DFT results

[r2SCAN meta-GGA] ε-Ti2N (space group P42/mnm), (110) surface, 3.5 Å film: average nearest-neighbor distance = 2.011 Å, film thickness (nucleus to nucleus) = 2.586 Å, minimum nearest-neighbour distance = 1.989 Å
[sX-LDA] Cu3Na2FrP2 (space group R-3m, no. 166): calculated energy gap = 1.49 eV
[PET-MAD-S 1.6 (machine-learned potential)] (001)-oriented SnCu2In2 surface (space group C2/c, no. 15), 8.6-Å-thick slab: surface formation energy = 0.97 J/m2
[HSE06 hybrid DFT] Sc2Te3 (space group R-3, no. 148): a-axis lattice constant = 7.170 Å, lattice parameter c = 20.48 Å, density = 5.164 g/cm³, average nearest-neighbor distance = 2.906 Å, minimum nearest-neighbour distance = 2.904 Å [measured: Sc2Te3 (hexagonal): density 5.29 g/cm³ (298 K)]
[rMS-RPBEl] (110)-oriented ordered Ta0.5Nb0.5Mo surface (space group P4/mmm, no. 123), 4.5-Å-thick slab: E_vac − EF = 4.34 eV
[PET-MAD-S 1.6 (machine-learned potential)] (10-11)-oriented Cu7Nb6 surface (space group R-3m, no. 166), 12.6-Å-thick slab: surface formation energy = 2.37 J/m2
[r2SCAN+rVV10] (110)-oriented Ni5Ti3 surface (space group P4/mmm, no. 123), 10.8-Å-thick slab: E_vac − EF = 4.42 eV
[HISS] W5Si3 (space group C2/c, no. 15): density of states N(E) averaged over approximately EF ± 0.4 eV = 0.445 states/eV per atom
[GGA-PBEsol] AlCd2AgSe4 (space group I-42m, no. 121) (remark: without LO-TO splitting): highest optical phonon frequency at Γ = 341 cm⁻¹
[GGA-PBEsol] Ni8Co2MnFe (space group P-31m, no. 162): cell volume per atom = 10.6 A^3/atom
[HSE06 hybrid DFT] (100)-oriented Mo4Sc3 surface (space group I4/mmm, no. 139), 7.9-Å-thick slab: E_vac − EF = 3.37 eV
[r2SCAN meta-GGA] TaSc2BC (space group C2, no. 5): mean C–neighbor distance (6 nearest neighbors) = 2.285 Å, mean B–neighbor distance (6 nearest neighbors) = 2.350 Å
[rVV10] In3Ga3STe5 (space group Cm): harmonic average of the effective mass of holes over crystal directions = 0.170 m_0, Hill-averaged shear modulus GH = 13.43 GPa, Hill Young's modulus EH = 33.82 GPa, VRH Poisson's ratio = 0.259
[r2SCAN meta-GGA] Nb5Fe4Si4 (space group I4/m), neutral Fe-on-Si antisite, 26-atom cell: average outward relaxation of the first-neighbor shell around the defect = 0.005 Å, maximum host-atom displacement = 0.154 Å
[GGA-PBEsol] Ta2AlC MAX phase (space group P63/mmc), Cr substituting for Al, 1 in 8 (remark: doubtful): net spin magnetisation per cell = 2.397 μB
[HISS] (100)-oriented CuNiLaSi2 surface (space group I-4m2, no. 119), 4.1-Å-thick slab: E_vac − EF = 3.59 eV
[r2SCAN meta-GGA] Ga2Ag3Ca (space group P6/mmm, no. 191): a-axis lattice constant = 5.653 Å, lattice parameter c = 4.298 Å
[GGA-PBEsol] Co5Ru2, (0001) film, ~14 Å slab cut parallel to {111} of the cubic parent structure, with Ir occupying the outermost Ru sites: E_vac − EF = 5.55 eV
[GGA-PBEsol] AuPd3Sb8 (space group R-3, no. 148): density of states N(E) averaged over approximately EF ± 0.4 eV = 0.355 states/eV per atom
[PET-MAD-S 1.6 (machine-learned potential)] (100)-oriented Sc3GeN surface (space group P4/mbm, no. 127), 6.1-Å-thick slab: surface formation energy = 1.44 J/m2
[GGA-PBEsol] (001)-oriented AlRu6Ti5 surface (space group Immm, no. 71), 12.9-Å-thick slab: calculated energy gap = 0.00 eV
[GGA-PBEsol] chalcopyrite CuBSe2 (space group I-42d, no. 122), substitutional germanium impurity at the boron site, 1 out of 8: substitutional energy = 0.87 eV
[GGA-PBEsol] Sc5CO5 (space group C2/m), neutral O vacancy (site 3 of 3), 33-atom cell, from the pure elements: defect formation energy = 6.70 eV
[GGA-PBEsol] Ag3Rb2CsAs2 (space group R-3m, no. 166): cell volume per atom = 29.6 A^3/atom